First-principles data

AgBiP2Se6 in R-3 was studied in r2SCAN+rVV10, where its bulk modulus equals 27 GPa.